* gaseous ScCl, name: scandium monochloride: ωB97M-V//ωB97X-D3(BJ) (remark: a ground state's spin is unsure; spin-contaminated; not a one-electron transition, so may not be a spectrum's first strong band) E(cation, optimized) − E(cation, neutral geometry) -0.01 eV
* gaseous EtCOMe, name: 2-butanone: ωB97M-V//ωB97X-D3(BJ) E(cation, optimized) − E(cation, neutral geometry) -0.11 eV
* gaseous NiF2, name: nickel difluoride: ωB97M-V//ωB97X-D3(BJ) E(cation, optimized) − E(cation, neutral geometry) -0.24 eV, energy change of the anion on relaxation from the neutral geometry -0.11 eV
* gaseous GaMe2(NHMe), name: dimethyl(methylamido)gallium: ωB97M-V//ωB97X-D3(BJ) E(cation, optimized) − E(cation, neutral geometry) -0.54 eV
* gaseous AlCl(NCO), name: chloro(isocyanato)aluminium: ωB97M-V//ωB97X-D3(BJ) E(cation, optimized) − E(cation, neutral geometry) -1.07 eV, energy change of the anion on relaxation from the neutral geometry -0.55 eV
* gaseous TaCl4(O2CH), name: tetrachloro(formato)tantalum: ωB97M-V//ωB97X-D3(BJ) E(cation, optimized) − E(cation, neutral geometry) -1.07 eV, energy change of the anion on relaxation from the neutral geometry -0.29 eV
* gaseous RhCp(SMe2), name: (cyclopentadienyl)(dimethyl sulfide)rhodium: ωB97M-V//ωB97X-D3(BJ) (remark: a ground state's spin is unsure) E(cation, optimized) − E(cation, neutral geometry) -0.29 eV, energy change of the anion on relaxation from the neutral geometry -0.37 eV
* gaseous SiF3(OMe), name: trifluoro(methoxy)silane: ωB97M-V//ωB97X-D3(BJ) E(cation, optimized) − E(cation, neutral geometry) -0.84 eV
* gaseous Mo(Me-amd)2, name: bis(N,N'-dimethylacetamidinato)molybdenum: ωB97M-V//ωB97X-D3(BJ) E(cation, optimized) − E(cation, neutral geometry) -0.48 eV
* gaseous B(iPr)Cl2, name: dichloro(isopropyl)borane: ωB97M-V//ωB97X-D3(BJ) E(cation, optimized) − E(cation, neutral geometry) -0.86 eV
* gaseous thiophene: ωB97M-V//ωB97X-D3(BJ) E(cation, optimized) − E(cation, neutral geometry) -0.22 eV
* gaseous Hguan, name: N,N'-diisopropyl-N'',N''-dimethylguanidine: ωB97M-V//ωB97X-D3(BJ) E(cation, optimized) − E(cation, neutral geometry) -0.80 eV